{"compound": "oxygen vacancy occupied by one hydrogen atom in low-density amorphous InGaZnO4 (ρ = 5.53 g/cm³)", "system": "average of 3 sites, each surrounded by 3 In + 1 Ga", "method": "HSE06", "remark": "a learned potential made the glass; not checked against measurements; the RPA puts such levels lower in energy; some of its traps are shallow in r2SCAN, and may ionise in a larger cell", "E_CBM - E(+1/-1) [eV]": -0.32, "energy separation EC − ET for the +1/-1 transition, each charge state having made any downhill hop [eV]": -0.52}
{"compound": "amorphous indium zinc oxide (1:3 In:Zn) with one O replaced by N", "system": "at the oxygen position bound to zinc at 1.98, 2.03 and 2.04 Å and to indium at 2.06 Å before defect formation", "method": "HSE06", "remark": "a learned potential made the glass; not checked against measurements, and a related check on crystals missed; a single hole may be bound too weakly; one site in one model", "E_CBM - E(+1/0) [eV]": 0.44, "E_CBM - E(0/-1) [eV]": 0.61, "E(+1/0) - E_VBM [eV]": 1.50, "E(0/-1) - E_VBM [eV]": 1.32}
{"compound": "hydrogen interstitial (H_i) in amorphous In-Ga oxide with In:Ga = 2:1", "system": "realization no. 6 of the 180-atom cell", "method": "HSE06", "remark": "a learned potential made the glass; not checked against measurements; the RPA puts such levels lower in energy", "+1/-1 charge-state transition level measured downward from the CBM (each charge at its preferred site, non-hydride configurations excluded at -1) [eV]": -1.04, "+1/-1 transition level depth below the conduction band edge, from the global-minimum site of each charge state [eV]": -0.53}
{"compound": "interstitial O in amorphous In-Ga-Zn-O with an In:Ga:Zn atomic ratio of 1:2:1", "system": "peroxide dumbbell when relaxed at charge 0, O–Ga 1.91/2.11 Å at one end, O–Ga 1.95 Å and O–Zn 2.03 Å at the other", "method": "HSE06 (relaxed in HSE06)", "remark": "a learned potential made the glass; not checked against measurements, and a related check on crystals missed; one site in one model; includes a lasting rearrangement of the glass", "E_CBM - E(0/-1) [eV]": 0.40, "E_CBM - E(-1/-2) [eV]": 1.48, "E(0/-2) - E_VBM [eV]": 1.80, "E(0/-1) - E_VBM [eV]": 2.33, "E(-1/-2) - E_VBM [eV]": 1.26}